Computed values

Within rev-vdW-DF2//r2SCAN+rVV10, CoCp(CO)2 adsorbed on α-cristobalite SiO2(101) with 2.4 OSiMe3 and 2.4 OH per nm² (coverage 0.61 per nm², intact) (remark: not checked against measurements; one of several forms of this termination) is found to have an adsorbate binding energy E$_{b}$ (more negative = stronger binding) of -0.48 eV.